Crystal & Space group & Case & Theory & Remark & Surface formation energy [J m⁻²] \\
\hline
lautite (CuAsS) & Pnma & (001) surface, thickness t = 10.9 Å & r²SCAN & doubtful: it includes the strain energy of another functional's geometry & 1.04 \\
Li2TaNbO6 & R-3 & (11-20) surface, 7.7 Å film & r2SCAN+D3(BJ)-ATM & - & 1.46 \\